Calculated properties

B1 calcium polonide by r2SCAN + spin-orbit coupling (remark: The undoped crystal's own electrons and holes change the coefficient by 10 μV/K or more up to 10¹⁸ per cm³ at 900 K, and the second set's often at heavier doping and lower temperature too. Those values hang on the gap, and on giving electrons and holes the same relaxation time. r2SCAN usually makes a gap too narrow. HSE06 gives these bands a gap of 1.21 eV) -> undoped conductivity σ divided by scattering time τ at 600 K 0.00053 ×10¹⁸ per Ω m s, undoped conductivity σ divided by scattering time τ at 900 K 0.022 ×10¹⁸ per Ω m s